First-principles data

The reaction O-H* + Si2H6 → O-SiH3* + SiH4 on amorphous HfO2 with 6.7 OH per nm² (1.19 nm² cell, gas at 10 Pa) was studied in transition-state theory on optB88-vdW//r²SCAN+rVV10 (remark: r2SCAN+rVV10 missed its lab check on sticking probabilities; one patch of a glass that a learned potential made; with estimated vibrations), where its log10 of the net rate per site in s⁻¹ at 150 °C, for this reaction in the absence of competing ones equals -5.2, its log10 of the net rate per site in s⁻¹ at 250 °C, for this reaction in the absence of competing ones equals -4.3, its log10 of the net rate per site in s⁻¹ at 350 °C, for this reaction in the absence of competing ones equals -3.6 and its log10 of the net rate per site in s⁻¹ at 450 °C, for this reaction in the absence of competing ones equals -3.2.
Within transition-state theory on r²SCAN+rVV10, the reaction Hf(MeCp)2Me(OMe) → Hf(MeCp)2(OMe)* + Me* (Hf(MeCp)2Me(OMe) = methoxo(methyl)bis(methylcyclopentadienyl)hafnium) on (0001) face of ruthenium with atomic oxygen adsorbed in one of every four hcp hollows (2×2 periodicity) (at a gas pressure of 10 Pa, in a 1.01 nm² simulation cell) (remark: this method missed its lab check on sticking probabilities; a lower path may exist; crowded by its periodic images; the product can fall back, so it assumes a further step that takes 1 s) is found to have a log10 of the net rate per site in s⁻¹ at 150 °C, for this reaction in the absence of competing ones of 4.1, a log10 of the net rate per site in s⁻¹ at 250 °C, for this reaction in the absence of competing ones of 4.1, a log10 of the net rate per site in s⁻¹ at 350 °C, for this reaction in the absence of competing ones of 4.0 and a log10 of the net rate per site in s⁻¹ at 450 °C, for this reaction in the absence of competing ones of 3.5.